With DFT (r2SCAN), we obtain for CuZnSe2 (Cm) a maximum ρλ over the transport axes of 29.9 ×10⁻¹⁶ Ω m².
Calculations on Sc2Pd9Sb (P4/mmm) with DFT (r2SCAN) yield a 5p-projected electron count per Sb site in the occupied bands of 3.0 and a Sb 5p-band center vs. E_F (occupied states) of -4.99 eV.
With r2SCAN shifted to the HSE06 gap, we obtain for NaSbBr2F4 (P4_2/m) a threshold energy for direct absorption of 1 per micrometer of 4.23 eV, a calculated blueshift of the absorption onset from the bandgap of 0.39 eV, a threshold energy for direct absorption of 10 per micrometer of 5.53 eV, a 589 nm absorption coefficient due to k-conserving transitions of 0.00 per μm and a maximum theoretical PV efficiency for a 0.5-micrometer-thick absorber (direct absorption only) of 0.0 %.
Calculations on Cs2NaAsO4 (P21/m) with DFT (r2SCAN) yield a m_e* of 0.42 m0.
With DFT (r2SCAN), we obtain for Y2IrSi2 (C2/m) an Y 4d projected DOS at the Fermi level (states/eV per Y atom) of 0.45, an Ir 5d projected DOS at the Fermi level (states/eV per Ir atom) of 0.42 and a Si 3p projected DOS at the Fermi level (states/eV per Si atom) of 0.17.
With r2SCAN+rVV10, we obtain for SeS (Fddd) a m_e* of 0.90 m0.
Calculations on gamma TiAl with DFT (r2SCAN) yield an optical absorption per unit volume of a small spherical particle in water between 400 and 700 nm of 16 μm²/μm³ and an optical absorption per unit volume of a small spherical particle in water between 700 and 1350 nm of 6.8 μm²/μm³.
With r2SCAN+rVV10, we obtain for Ca4Pt (Cmce) a mean Bader effective charge Q_B of Ca of 0.79 e and a mean Bader effective charge Q_B of Pt of -3.17 e.
Calculations on Sc5HfC4 (C2/m) with DFT (r2SCAN) yield a Sc 3d projected DOS at the Fermi level (states/eV per Sc atom) of 0.22, a Hf 5d projected DOS at the Fermi level (states/eV per Hf atom) of 0.25 and a C 2p projected DOS at the Fermi level (states/eV per C atom) of 0.075.
Calculations on Ag8Au2Zn (C2/m) with DFT (r2SCAN) yield a D(E_F) of 0.25 per eV per atom.
With r2SCAN+rVV10, we obtain for CsScGeS3 (P21/m) a 3p-projected electron count per S site in the occupied bands of 4.8 and a sulfur 3p band centre (filled states only, valence band top at zero) of -2.80 eV.
Calculations on Co23B6 (Fm-3m) with DFT (r2SCAN) yield a total magnetic moment per atom of 1.2 μB/atom.
With DFT (r2SCAN), we obtain for SrPdBN (P4/nmm) an incompressibility of 110 GPa.
Calculations on Sr2AlRuO6 (R-3m) with DFT (r2SCAN) yield a volume per atom of 12 Å3/atom.
With hybrid DFT (HSE06), we obtain for PdSbTe (P2_13) a calculated band gap including spin-orbit coupling of 0.00 eV. Measurements on PdSbTe (cobaltite type) find a band gap of 0 eV (a metal, no gap).
Calculations on CaRhIrGa2 (I-4m2) with DFT (r2SCAN) yield an Ir–Ga nearest-neighbor distance of 2.45 Å, a Rh–Ga nearest-neighbor distance of 2.45 Å and a Ca–Rh nearest-neighbor distance of 3.27 Å.
Calculations on LaAg2In3 (C2/m) with DFT (r2SCAN) yield a ⟨V_Bader⟩(La) of 24.3 Å3, a ⟨V_Bader⟩(Ag) of 23.6 Å3 and a ⟨V_Bader⟩(In) of 24.8 Å3.
Calculations on VMoB2 (Amm2) with DFT (r2SCAN) yield a CIE L* of 78, a colour parameter a* of -1, a CIELAB b* of 8 and a CIELAB chroma of 8.
Calculations on CaZrTeO6 (P-31c) with DFT (r2SCAN) yield a formation energy from the elements of -2.5 eV atom⁻¹.
With DFT (r2SCAN), we obtain for SrPtIn5 (P4/mmm) an imaginary part of the interband dielectric function at 0.5 eV of 45, an imaginary part of the interband dielectric function at 0.75 eV of 43, an imaginary part of the interband dielectric function at 1 eV of 47, an imaginary part of the interband dielectric function at 1.25 eV of 41, an imaginary part of the interband dielectric function at 1.5 eV of 35 and an imaginary part of the interband dielectric function at 2 eV of 21.
With DFT (r2SCAN), we obtain for EuAg4In8 (I4/mmm) an imaginary part of the interband dielectric function at 3 eV of 10 and an imaginary part of the interband dielectric function at 5 eV of 2.5.
Calculations on Mo2Ni5Pt2 (C2/m) with DFT (r2SCAN) yield a volume per atom of 13 Å3/atom.
Calculations on Ce5Y3N8 (R-3m) with DFT (r2SCAN) yield a total magnetic moment per atom of 0.0 μB/atom.
Calculations on CaYRh4 (F-43m) with DFT (r2SCAN) yield a ⟨V_Bader⟩(Ca) of 12.3 Å3, a ⟨V_Bader⟩(Y) of 14.9 Å3 and a ⟨V_Bader⟩(Rh) of 19.5 Å3.